compound	symmetry	system	theory	shear modulus G [GPa]	Young's modulus E [GPa]
Cd2 Cu2 Ge1 S10 Zn5	C2	-	r²SCAN+rVV10	30	79
As6 Hg1 Si3 Zn2	I212121	-	r2SCAN	43	109
As3 Bi1 O6	Pnma	-	r²SCAN+rVV10	14	33
Ge1 Mg2 P4 Si1	I-4	-	r²SCAN+rVV10	36	92
Al1 Ga1 Sb2	R3m	-	r2SCAN	33	83
Al1 Ga2 In1 O6	Pbcn	-	r2SCAN	73	191
Al2 I3 P1	I-42d	-	r2SCAN	15	36
gadolinium pyrosilicate	C2/m	-	r2SCAN	55	146
Ge1 Sc3 Si4	P-6	-	PBEsol	74	180
BaLaZn2Si2	P-3m1	-	r2SCAN	45	110
Pd2VO6	P42/mnm	-	r2SCAN	86	230
Al4 Mo2 O9	P-3c1	-	r²SCAN+U	129	327
Ge31As12	R32	-	r2SCAN	31	76
Cr2GeO6	Cmmm	-	r2SCAN	132	337
NaCuTe	I41md	-	r2SCAN	13	35
BaCeO3	Pnma	-	r2SCAN	51	134
Ti3Al2C2	R-3m	no spin	r2SCAN	120	286
KCo4Ga6	Cmmm	-	r2SCAN	23	60
Ca3 Ge1 S2 Se2	Cmc21	-	r²SCAN+rVV10	32	80
Be1 Dy2 Ru2 Si3	Amm2	-	r2SCAN	74	186
Rh1 Sn4 Th4	P-43m	-	r2SCAN	26	71
Mg1 O2 V1	Fd-3m	-	r²SCAN+U	118	289
Ge1 Th1	P63/mmc	-	r2SCAN	43	111
As2 Co5 Fe1 Mg2	P4/mbm	-	r2SCAN	58	152